tetragonal BiGdOSe$_{2}$ (P4/nmm, No. 129) was studied in r2SCAN+rVV10, where its net magnetic moment μ equals 0.00 μ_B/atom.

monoclinic In$_{5}$Cl$_{4}$F$_{3}$ (C2/m, No. 12) was studied in r2SCAN+rVV10, where its In 5s electron count per atom (filled states) equals 1.5, its normalized first moment of the occupied In 5s projected density of states about the VBM equals -2.73 eV, its In 5p electron count per atom (filled states) equals 0.6, its normalized first moment of the occupied In 5p projected density of states about the VBM equals -3.82 eV, its Cl 3p electron count per atom (filled states) equals 5.4 and its normalized first moment of the occupied Cl 3p projected density of states about the VBM equals -3.17 eV.

MnSnGeO6 (P42nm) was studied in r2SCAN+U, where its average Bader volume of Mn equals 6.8 Å^3, its average Bader volume of Sn equals 9.5 Å^3, its average Bader volume of Ge equals 6.1 Å^3 and its average Bader volume of O equals 11.6 Å^3.

Within r2SCAN+U, monoclinic PuCs$_{3}$Br$_{6}$ (P2$_{1}$/c, No. 14) is found to have a Cs 5p electron count per atom (filled states) of 6.0, a normalized first moment of the occupied Cs 5p projected density of states about the VBM of -7.56 eV, a Pu 6d electron count per atom (filled states) of 1.9, a Pu 5f electron count per atom (filled states) of 5.2, a normalized first moment of the occupied Pu 5f projected density of states about the VBM of -0.55 eV and a Br 4p electron count per atom (filled states) of 5.5.